Computed values

hydroxylated α-cristobalite SiO2(101) (single silanols, 4.9 OH/nm²), C atom (in a molecule with no bond to the surface; bonded to 3 H and O; one of 3 alike) of intact adsorbed SiPh(OMe)3, coverage 0.61 per nm² by HSE06 ΔSCF on r2SCAN+rVV10 geometries (remark: its lab check passed, but had no case like this) => C 1s binding energy (referenced to the vacuum level of the adsorbate-free surface, calibrated to one measured line) 292.49 eV